Calculations on Ga3ScO6 [R-3] with GGA-PBEsol yield a calculated energy gap of 2.63 eV.